Computed values

At the TASK level, K2CdSnCl6 [R-3] shows a calculated band gap of 3.49 eV.
According to GGA-PBEsol, orthorhombic molybdenum monocarbide [Cmcm] (under an applied pressure of 12 GPa) has a calculated band gap of 0.00 eV. In experiments on MoC (phase not stated) at ambient pressure, the band gap is 0 eV (a metal, no gap).
At the r2SCAN+SOC level, tetragonal GeNb₂SiV₂ [P4mm] shows a calculated band gap of 0.00 eV.
At the HSE level, tetragonal InRuSc₂ [P4/mmm] (under an applied pressure of 4.5 GPa) shows a calculated band gap of 0.00 eV.
According to r2SCAN+rVV10, trigonal CGeSi [P3m1] (under an applied pressure of 1.5 GPa) has a calculated band gap of 0.00 eV.
At the rev-vdW-DF2 level, hexagonal niobium monosulfide [P-6m2] (-1% biaxial strain parallel to (10-10)) shows a calculated band gap of 0.00 eV.
At the optB88-vdW level, monoclinic I₄LiSc [P2/m] shows a calculated band gap of 1.41 eV.
At the GGA-PBEsol level, tetragonal Li₂PbRaSe₄ [I-42m] shows a calculated band gap of 0.64 eV.